Simulation summary

crystal, system, method, remark, result
bare monoclinic HfO2(-111), "Cl atom (bonded to 2 Hf of the surface) of reacted WCl6 (split into Cl5W (on Hf and O) and Cl (on Hf)), coverage 0.76 per nm²", r2SCAN on r2SCAN+rVV10 geometries, other products may be lower, "ground-state q_Bader(Cl) -0.67 e; Bader charge on Cl in the core-hole state, including the charge of the hole 0.03 e; screening electrons gained by the adsorbate with the core hole (Bader count, which overstates charge transfer) 0.16"
amorphous InGaZnO4 of low density (5.24 g/cm³), "O atom (of a hydroxyl; neighbours Zn at 2.11 Å (which has 4 O), In at 2.28 Å (6 O), In at 2.37 Å (6 O); H at 0.975 Å; 0.97 Å from the defect) at interstitial H (charge +1; as a hydroxyl; nearest metals Zn at 2.5 Å, Zn at 2.5 Å, In at 2.8 Å, In at 2.8 Å and Ga at 2.9 Å), 1 eV broadening, energy scale calibrated to ZnO's measured peak", r2SCAN with half a core hole, not checked against measurements; a learned potential made the glass; includes a lasting rearrangement of the glass, O K-edge XAS peak cross-section (1st of 2 peaks) 1.08 Mb; oxygen K-edge photoabsorption cross section at peak 2 of 2 1.45 Mb
amorphous InZnO_x (In/Zn = 1/2), "In atom (neighbours O at 2.09, 2.13, 2.20, 2.25, 2.27 and 2.32 Å; nearest metal Zn at 2.95 Å), undefected host, quenched structure no. 5", r2SCAN ΔSCF, not checked against measurements; a learned potential made the glass, "EB(In 3d) − ⟨EB(In 3d, defect-free film)⟩ -0.19 eV"
pristine Co(0001) surface, "reaction Ti(NMe2)3* → Ti(NMe2)2* + NMe2* (further dissociation; following Ti(NMe2)4 → Ti(NMe2)3* + NMe2*; the grafted Ti is bonded to three Co of the surface), 0.84 nm² surface cell", r2SCAN+rVV10, -, net charge of the reacting Co atom from Bader analysis of the transition state 0.13 e; net charge of the reacting Ti atom from Bader analysis of the transition state 1.66 e; net charge of the reacting N atom from Bader analysis of the transition state -1.12 e